Computed values

| Compound | Space group | System | Functional | Remark | Defect-induced change in the 1s binding energy of one oxygen atom 3.7 Å from the center of the defect (initial-state model, relative to the perfect crystal) [eV] | Defect-induced change in the 1s binding energy of one oxygen atom 4.6 Å from the center of the defect (initial-state model, relative to the perfect crystal) [eV] | Defect-induced change in the 1s binding energy of one oxygen atom 5.1 Å from the center of the defect (initial-state model, relative to the perfect crystal) [eV] |
|---|---|---|---|---|---|---|---|
| HfZrO4 | Pc | C on O's site next to C on O's site, polar orthorhombic phase, Hf and Zr in alternate (001) planes, charge 0, on the O site with 2 Hf at 2.12 to 2.24 Å and 2 Zr at 2.15 to 2.26 Å and the O site with 2 Hf at 2.13 to 2.25 Å and 2 Zr at 2.13 to 2.26 Å | r2SCAN meta-GGA | such values missed their lab check | 0.18 | 0.18 | 0.18 |